compound & symmetry & functional & average Bader volume per Pd atom [Å³] & average Bader volume per Pt atom [Å³] & average Bader volume per B atom [Å³] \\
\hline
PdPtB & Pmn21 & r2SCAN meta-GGA & 15.3 & 17.4 & 6.0 \\